Calculated properties

Formula; Space group; Theory; Theoretical band gap [eV]
C19H12O2S; P-1; hybrid DFT (HSE06); 1.98